First-principles data

Formula & Space group & Case & Theory & Remark & Result \\
\hline
ordered InP0.5Sb0.5 & - & (110)-cut slab, about 9 Å thick, with nitrogen in place of the outermost phosphorus & PBEsol & - & ionisation energy 4.7 eV \\
monoclinic VSn3S6Se2 & Cm & Se_Sn^× center (next to 4 S and 2 Se), relative to the pure elements, supercell of 24 atoms & HSE06 & doubtful: it includes the strain energy of another functional's geometry & formation energy E_f 2.2 eV \\
In4Ga4PSb7 & Pm & neutral P-on-Sb antisite (site 4 of 7), 32-atom cell & r2SCAN & - & average outward movement of the atoms coordinating the defect site -0.214 Å; maximum atomic displacement in the host lattice 0.245 Å \\
tetragonal WCoGe2Si2 & P4/mmm & - & PET-OMat-S (machine-learned potential) & - & B_0 162 GPa \\
triclinic zinc metatitanate (ZnTiO3) & P-1 & - & rigid-ion Morse (force field) & - & volume per atom 14 Å³ per atom \\
orthorhombic Cs2PdS2 & Cmc2_1 & (010) facet, t_film = 12.5 Å & PBEsol & - & ionisation energy 2.8 eV \\
tetragonal PtAu4Cu5 & P4/mmm & (110) facet, t_film = 7.9 Å & LDA & - & work function 5.1 eV \\
monoclinic WCl3Br & C2/m & - & CAM-B3LYP & doubtful & calculated max. energy gap near E_F 3.986 eV \\
Fe3Al2B2 & Cmmm & (110) surface, 8.5 Å film & HSE06 & - & calculated bandgap 0.0 eV \\
triclinic Cu2HgIn2S5 & P1 & Zn_In center (site 1 of 2), sublattice concentration 1/8 & HSE06 & - & calculated max. energy gap near E_F 0.823 eV; calculated occupied-unoccupied gap 0.000 eV \\
In4As3Sb & P-4m2 & Te substituting for As (site 2 of 2), 1 in 12 & PBEsol & doubtful & substitutional energy -0.1 eV \\
orthorhombic Cs2AgAs & Cmcm & V_Cs^× center, relative to the pure elements, supercell of 32 atoms & PBEsol & doubtful & formation energy E_f 1.3 eV \\
tetragonal TaWMo3 & I4mm & Zr_W center, sublattice concentration 1/5 & r2SCAN & - & electronic density of states near the Fermi level (within about 0.4 eV) 0.436 states/eV per atom \\
tetragonal Ba2Au4In3Sb & P-4m2 & V_Au^× center (site 1 of 3), 30-site supercell & vdW-DF-cx & - & electronic density of states near the Fermi level (within about 0.4 eV) 0.496 states/eV per atom \\
cubic Rh2CoAl & Fm-3m & (110) facet, t_film = 6.3 Å & HSE06 & - & electronic density of states near the Fermi level (within about 0.2 eV) 0.182 states/eV per atom; spin polarisation of the electronic states near the Fermi level -17.59 %; largest on-site spin moment 2.584 μ_B \\
cubic stannic sulfide (SnS2) & Fd-3m & Cu_Sn center, dopant: Cu, 6.25% & DD-r²SCANH & - & net spin magnetization integrated over the cell 1 μ_B; largest on-site spin moment 0.256 μ_B \\